DFT results

We ran BLYP on Mn2SeTe (P-6m2) (+0.5% biaxial strain in the (11-20) plane) and found that its net magnetic moment is 0.00 μB/atom.
We ran MACE-MPA-0 (machine-learned potential) on Hf2Ta3Nb2C7 (hafnium tantalum niobium carbide) (I4mm) and found that its bulk modulus is 332 GPa.
When InGa2Al2As5 (indium gallium aluminum arsenide) (I-4m2) (+3% biaxial strain in the (001) plane, other dimensions held) is calculated with DFT (PBEsol) (remark: doubtful: the gap is so narrow that the bands may be inverted), the hole mass (harmonic mean over directions) is 0.052 m_e.
We ran DFT (PBE) on Sr2ZrCP4 (C2/m) and found that its volume is 22.2 Å³/atom.
When Ag7In3 (P3m1) (-2.25% biaxial strain in the (0001) plane) is calculated with PBE+D3(BJ), the strain normal to the (0001) plane is 2.066 %.
When NaLaHf2O6 (sodium lanthanum hafnium oxide) (Amm2) (at 2 GPa) is calculated with DFT (PBE) (remark: doubtful), the mean electron effective mass is 0.92 m_e.
When Al7N2P3As2 (Cm) (at 6 GPa) is calculated with HSE06@PBE, the calculated smallest direct gap is 1.604 eV.
We ran Stillinger-Weber (force field) on ZnHg2STe2 (P3m1) and found that its lowest optical phonon at the zone centre (negative if imaginary) is 36.33 cm⁻¹.
We ran DFT-LDA on Y3AlN4 (yttrium aluminum nitride) (R-3m) (on the lattice of Y3ScN4) and found that its calculated smallest direct gap is 1.182 eV.
We ran MACE-MPA-0 (machine-learned potential) on intermetallic MnFe2Ni9 (P4/mmm) and found that its formation energy is -0.11 eV/atom.
We ran DFT (PBE) on Mo3Nb3Al2C4 (molybdenum niobium aluminum carbide) (P-3m1) and found that its volume is 13.0 Å³/atom.
We ran DFT (PBE) on tantalum trialuminide (P4/mmm) and found that its formation energy is -0.10 eV/atom. In the lab, TaAl3 (I4/mmm) shows a formation enthalpy of -26.1 kcal/mol (298 K).
When 4H-ZnS (P63mc) (+3% biaxial strain in the (0001) plane, other dimensions held) is calculated with TPSS, the calculated smallest direct gap is 2.102 eV. As measured, unstrained ZnS (4H, P63mc) has a band gap of 3.85 eV.
When CsCl-type thallous iodide (Pm-3m) is calculated with rev-vdW-DF2, the formation energy is -0.86 eV/atom. In experiments on TlI (Cmcm), the formation enthalpy is -124 kJ/mol.
We ran r2SCAN meta-GGA on MgCuO2 (magnesium copper oxide) (P-6m2) (+2% biaxial strain in the (0001) plane) (remark: doubtful: the k-mesh, or the interpolation on it, may be too coarse) and found that its mean distance to the nearest neighbour is 2.009 Å, its shortest distance from Cu to its first shell of neighbours is 2.009 Å and its longest distance from Cu to its first shell of neighbours is 2.064 Å.
When Al3P2As (C222) (+1.6% biaxial strain in the (001) plane) is calculated with DFT (PBEsol), the volume is 21.6 Å³/atom.